## otherwise uncovered silicon (001) surface with 2×1 periodicity, reaction Si2H5* → SiH2* + SiH3* (decomposition of an adsorbed fragment; the group's SiH3 moves to a surface Si atom that is three or more bonds from its site, and its Si atom bonds to a surface Si atom that is two bonds from its site) at the two atoms of one dimer (Si-Si2H5 and Si-H), 2.36 nm² surface cell
rev-vdW-DF2//r2SCAN+rVV10 results
remark: not checked against measurements; a state with two lone dangling bonds may have a lower, spin-polarized form; other bonds change too; the reference surface relaxed to a lower form
reaction energy ΔE: -0.35 eV

## the reaction CH* → C* + H* on Si-terminated HfSi(210) (axes b < c < a)
rev-vdW-DF2 results
remark: not checked against measurements; the surface itself rearranges
reaction energy with each species adsorbed separately: 0.78 eV